Simulation summary

Calculations on a (010)-oriented CuAgS surface in Pnma (outermost layer CuAgS, subsurface CuAgS) with r²SCAN yield an Ag surface-atom displacement along the outward normal, referenced to the slab center of -0.10 angstrom, a Cu surface-atom displacement along the outward normal, referenced to the slab center of -0.67 angstrom and a S surface-atom displacement along the outward normal, referenced to the slab center of 0.37 angstrom.
Calculations on the (100) surface of CsAlCl4 in Pnma (ending in Cl over Cs) with r2SCAN+rVV10 yield a Cl surface-atom displacement along the outward normal, referenced to the slab center of 0.08 angstrom.
With r2SCAN+rVV10, we obtain for a (110)-oriented LaIrSi-type PtBaAs surface (outermost layer Ba, subsurface PtBaAs) a Ba surface-atom displacement along the outward normal, referenced to the slab center of -0.21 angstrom.
Calculations on a (11-20)-oriented Mo3S3I surface in R-3 (outermost layer S, subsurface MoS) with r²SCAN yield a S surface-atom displacement along the outward normal, referenced to the slab center of -0.01 angstrom.
Calculations on a (110)-oriented CuBa2F6 surface in Cmce (outermost layer F, subsurface Ba) with r²SCAN yield a F surface-atom displacement along the outward normal, referenced to the slab center of -0.58 angstrom.
Calculations on a (100)-oriented PtScGe surface in Pnma (outermost layer half a plane of Sc, subsurface PtGe) with r²SCAN yield a Sc surface-atom displacement along the outward normal, referenced to the slab center of -0.40 angstrom.
Calculations on a (001)-oriented Fe2SrP2 surface in I4/mmm (outermost layer half a plane of Sr, subsurface P) with r²SCAN yield a Sr surface-atom displacement along the outward normal, referenced to the slab center of -0.40 angstrom.
With r²SCAN, we obtain for the (001) surface of MoMn2B4 in Immm (ending in Mn over B) a Mn surface-atom displacement along the outward normal, referenced to the slab center of 0.05 angstrom.
Calculations on a (0001)-oriented rhombohedral NaAsF6 surface (outermost layer half a plane of Na, subsurface 3 F) with r²SCAN yield a Na surface-atom displacement along the outward normal, referenced to the slab center of -1.70 angstrom.
With r²SCAN, we obtain for a (010)-oriented CrZnN2 surface in Pna21 (outermost layer CrZnN2, subsurface CrZnN2 and N) a N surface-atom displacement along the outward normal, referenced to the slab center of -0.07 angstrom, a Zn surface-atom displacement along the outward normal, referenced to the slab center of -0.21 angstrom and a Cr surface-atom displacement along the outward normal, referenced to the slab center of -0.06 angstrom.
With r²SCAN, we obtain for the (10-10) surface of RbAu5 in P6/mmm (ending in half a plane of RbAu over Au) a Rb surface-atom displacement along the outward normal, referenced to the slab center of 0.15 angstrom and an Au surface-atom displacement along the outward normal, referenced to the slab center of -0.19 angstrom.
Calculations on the (10-11) surface of CaAuSb in P63/mmc (ending in half a plane of Ca over Au) with r²SCAN yield a Ca surface-atom displacement along the outward normal, referenced to the slab center of -0.65 angstrom.
Calculations on a (010)-oriented CuTb2Ge4O12 surface in P-1 (outermost layer O, subsurface Ge, O and O) with r²SCAN yield an O surface-atom displacement along the outward normal, referenced to the slab center of -0.03 angstrom.
With r2SCAN+rVV10, we obtain for a (010)-oriented ordered CdTe0.75S0.25 surface in Pmn21 (outermost layer Cd2Te2, subsurface CdS) a Cd surface-atom displacement along the outward normal, referenced to the slab center of -0.66 angstrom and a Te surface-atom displacement along the outward normal, referenced to the slab center of 0.25 angstrom.
With r²SCAN, we obtain for a (100)-oriented Rh5Mg2GeB2 surface in P4/mbm (outermost layer Rh, subsurface Mg) a Rh surface-atom displacement along the outward normal, referenced to the slab center of -0.15 angstrom.
Calculations on a (100)-oriented BiSbTe3 surface in P21/m (outermost layer Te, subsurface SbTe) with r2SCAN+rVV10 yield a Te surface-atom displacement along the outward normal, referenced to the slab center of 0.10 angstrom.